DFT results

1. Pd3PtSr2 [R-3m, No. 166]: r²SCAN+rVV10 (remark: doubtful: it includes the strain energy of another functional's geometry) energy of mixing ΔE_mix (reference states: SrPt2 and SrPd2, both in space group Fd-3m) -8.197 meV atom⁻¹
2. N3TaW2 [P-62m, No. 189]: PET-OMat-S (machine-learned potential) E_f -0.56 eV per atom
3. C3Hf4N3Zr2 [C2/m, No. 12]: LDA average distance d_avg from Zr to the 6 nearest atoms 2.272 Å, average distance d_avg from Hf to the 6 nearest atoms 2.274 Å
4. zinc tin diarsenide (ZnSnAs2) [R3m, No. 160], neutral As_Zn, 28-atom cell, chemical potentials of the pure elements: r2SCAN formation enthalpy 2.33 eV
5. SnGeSb4Te8 [Cm]: PET-OMat-S+D3(BJ) (machine-learned potential) (remark: without LO-TO splitting) highest Γ-point phonon frequency 172 cm^-1
6. HfN9Nb8 [C2, No. 5], middle pair: SCAN (remark: doubtful: it includes the strain energy of another functional's geometry) pair interaction energy E_int (negative values indicate attraction) 0.062 eV
7. ordered PbSe0.8Te0.2 [C2/m, No. 12], (1 0 0) surface, 12.6 Å slab: PBEsol ionization potential 4.61 eV
8. Hf2V2S3Se5, sheet: LDA (remark: doubtful: it includes the strain energy of another functional's geometry) E_f -1.06 eV per atom
9. ordered Ge0.5Si0.5O2 [I4_1md, No. 109]: HSE06@PBE computed electronic band gap 4.86 eV
10. chromium(III) tantalate (CrTaO4) [Pmn2_1, No. 31], (1 0 0) surface, 6.1 Å slab: PBEsol mean NN distance 1.820 Å, slab thickness between the outermost nuclei 6.170 Å, minimum distance between any two atoms 1.734 Å
11. CaF2-type platinum dialuminide, (1 1 0) surface, 6.3 Å slab: PBEsol work function 4.61 eV
12. Ba2CuO3 [Immm, No. 71], (0 0 1) surface, 19.4 Å slab: PBEsol work function 1.55 eV
13. 1T-hafnium(IV) selenide [P-3m1, No. 164], two-dimensional crystal, 4L: PBE+D3(BJ) computed electronic band gap 0.35 eV; vs experiment: bulk HfSe2 (P-3m1): band gap = 1.1 eV
14. ordered HgSe0.25S0.75 [P-43m, No. 215], neutral V_S, periodic cell with 32 atoms: PBEsol mean radial displacement of the defect's first coordination shell (positive outward) -0.077 Å, displacement d_max of the most displaced host atom 0.782 Å
15. GaInSSe [R3m, No. 160]: rev-vdW-DF2 direction-averaged hole mass mh (harmonic mean) 0.200 m0
16. heazlewoodite (nickel subsulphide), (0001) surface, 14.0 Å slab: PBEsol near-Fermi-level density of states (DOS, window half-width ≈ 0.2 eV) 0.719 states/eV per atom
17. zinc-blende gallium(III) phosphide, (1 1 0) surface, 5.8 Å slab: PBE0@PBE computed minimum direct band gap 2.224 eV; vs experiment: bulk GaP (zincblende, F-43m): smallest direct gap = 2.89 eV (0 K)
18. IrMn3, slab cut parallel to the (0001) plane, ~8 Å thick: PBEsol work function 5.13 eV
19. carborundum (SiC) [I4/mmm, No. 139], neutral Si_C, 32-atom supercell at +2% equibiaxial strain parallel to (001), Si-rich growth conditions: SevenNet-l3i5 (machine-learned potential) formation enthalpy 3.67 eV
20. Al3P2As [P3m1], (11-20) surface, 3.9 Å film: PET-MAD-S 1.6 (machine-learned potential) surface energy 0.74 J m-2
21. C49 titanium disilicide [Cmcm, No. 63], neutral V_Ti, silicon-rich, 30 atoms/cell: r2SCAN (remark: doubtful: it includes the strain energy of another functional's geometry) formation enthalpy 1.32 eV
22. MoS2Se2Ta [P3m1, No. 156], As_S (next to 3 Ta), site fraction 1/8: PBE+D3(BJ) near-Fermi-level density of states (DOS, window half-width ≈ 0.4 eV) 0.374 states/eV per atom
23. MoS2Se2Ti [P-6m2, No. 187], neutral Mo_Ti, periodic cell with 24 atoms: r2SCAN near-Fermi-level density of states (DOS, window half-width ≈ 0.4 eV) 0.406 states/eV per atom
24. WGe2SiO8 [Immm]: PBE near-Fermi-level density of states (DOS, window half-width ≈ 0.4 eV) 0.231 states/eV per atom